First-principles data

At the r2SCAN+rVV10 level, an orthorhombic (Pca2_1) Hf0.5Zr0.5O2(001) ferroelectric capacitor with W(110) electrodes at zero bias (8 cation planes thick, ordered alloy, bcc W strained to fit the film, abrupt single-domain model, polarization counted from cubic fluorite, at the interface that the polarization points toward) (remark: not checked against measurements) shows a vertical distance between the outermost film cations and the electrode's surface plane of 2.55 angstrom, an electrode rumpling (first atomic layer) of 0.33 angstrom, a Q_Bader/A of the electrode's nearer half of -0.10 e/nm², a mean Bader charge on the outermost oxygen atoms of the film of -1.26 e and a Δz_max of the film's O beyond its outermost cations of 0.90 angstrom.